Simulation summary

r2SCAN gives KTl(HF<sub>2</sub>)<sub>2</sub> in I422 a bulk modulus B<sub>0</sub> of 32 GPa. r2SCAN predicts that half-Heusler YNiSb has a bulk modulus B<sub>0</sub> of 98 GPa. r2SCAN gives YbCdGe in P-62m a bulk modulus B<sub>0</sub> of 63 GPa. r2SCAN gives Cu3Au4In in I4/mmm a bulk modulus B<sub>0</sub> of 141 GPa. r2SCAN gives Hf5FeCo4 in P4/mmm a bulk modulus B<sub>0</sub> of 152 GPa. r2SCAN predicts that SrPtGa in P213 has a bulk modulus B<sub>0</sub> of 64 GPa. r2SCAN predicts that WPt6Au in P4/mmm has a bulk modulus B<sub>0</sub> of 259 GPa. r2SCAN predicts that Y<sub>2</sub>Sc<sub>3</sub>Se<sub>6</sub> in C2/m has a bulk modulus B<sub>0</sub> of 69 GPa. r2SCAN predicts that Y<sub>4</sub>RhGa in C2/c has a bulk modulus B<sub>0</sub> of 53 GPa. r2SCAN gives Sr<sub>5</sub>Si<sub>2</sub>Sb in I4/mcm a bulk modulus B<sub>0</sub> of 36 GPa. r2SCAN predicts that LaRh<sub>2</sub>P in Cmcm has a bulk modulus B<sub>0</sub> of 143 GPa. r2SCAN predicts that Y<sub>3</sub>Mg<sub>2</sub>C in Cmmm has a bulk modulus B<sub>0</sub> of 49 GPa. r2SCAN gives double perovskite LiLa<sub>2</sub>OsO<sub>6</sub> a bulk modulus B<sub>0</sub> of 106 GPa. r2SCAN predicts that ScAg3Zn2 in P63/mmc has a bulk modulus B<sub>0</sub> of 94 GPa. r2SCAN gives NaNpO<sub>2</sub>(CO<sub>3</sub>) in Pmn2<sub>1</sub> a bulk modulus B<sub>0</sub> of 42 GPa. r2SCAN predicts that La<sub>2</sub>Pt<sub>3</sub>AgSi<sub>4</sub> in P-4m2 has a bulk modulus B<sub>0</sub> of 141 GPa. r2SCAN+rVV10 gives La<sub>2</sub>MgCoSb in P4/mmm a bulk modulus B<sub>0</sub> of 60 GPa. r2SCAN predicts that Sr<sub>2</sub>AgO<sub>2</sub>F in R-3m has a bulk modulus B<sub>0</sub> of 60 GPa. r2SCAN gives fluoro-tremolite Ca<sub>2</sub>Mg<sub>5</sub>Si<sub>8</sub>O<sub>22</sub>F<sub>2</sub> a bulk modulus B<sub>0</sub> of 88 GPa. r2SCAN+rVV10 predicts that YbBi<sub>2</sub> in Cmcm has a bulk modulus B<sub>0</sub> of 49 GPa. r2SCAN gives Zr<sub>4</sub>CuGa in I422 a bulk modulus B<sub>0</sub> of 113 GPa. r2SCAN+U predicts that Sr<sub>2</sub>CoRhO<sub>5</sub> in Cmc2<sub>1</sub> has a bulk modulus B<sub>0</sub> of 83 GPa. r2SCAN gives AgPS3 in C2/m a bulk modulus B<sub>0</sub> of 17 GPa. r2SCAN gives TiCoNiZn in F-43m a bulk modulus B<sub>0</sub> of 170 GPa.